formula, space group, case, method, electron affinity (EA) [eV]
MgCdZn3Te5(0 1 0) slab, Imm2, 8.8 Å thick, WC, 3.37
Sr2MgBi2(1 1 0) slab, Cmc21, 18.8 Å thick, PBEsol, 2.59
BaMg2S3(0 1 0) slab, Immm, 12.9 Å thick, WC, 2.74
RbLiCl2(1 0 0) slab, Cmcm, 10.2 Å thick, PBEsol, 1.59
BaCuBi(1 1 0) slab, I41md, 8.3 Å thick, r2SCAN, 3.05
Zn2Sn2GeO8(1 0 0) slab, C2/m, 10.4 Å thick, AM05, 5.10
La2YCu3O6(1 1 0) slab, C2/m, 7.2 Å thick, r2SCAN, 1.41
TaIrO4(0 0 1) slab, C2/m, 12.7 Å thick, PBEsol, 4.07